Cr3VSi4 (R3) by MACE-MPA-0 (machine-learned potential) -> average volume per atom 12.6 Å³ per atom
ordered Ge₀.₅Si₄.₅C (Cm), -1.5% biaxial strain in the (010) plane by DFT (PBEsol) -> average volume per atom 16.1 Å³ per atom